PdNiSi2 (space group Pmc2_1, no. 26); MACE-MPA-0 (machine-learned potential); average volume per atom: 13.4 Å³/atom
AlInN2 (space group P3m1, no. 156); RPBE (remark: doubtful: it includes the strain energy of another functional's geometry); E_mix (ref. AlN and InN, both P63mc): 135.9 meV/atom